Calculated properties

r2SCAN+rVV10 predicts that the (102) facet of As4In2SnZn (space group I-4) has an E_surf of 0.75 J/m².
r2SCAN+rVV10 predicts that BeZn2SnP2Te2 (space group P-4m2) has a D_calc of 5.05 g/cm3, an energy relative to competing phases of 48 meV atom⁻¹ and a cohesive energy E_c of 3.22 eV per atom.
DFT (r2SCAN) gives Bi8Ni5Th6 (space group I-4) a bulk modulus K of 95 GPa.
HSE06, with r2SCAN's spin-orbit correction predicts that BaLiSe3Y (space group Cmcm) has a computed photodiode band gap of 2.16 eV.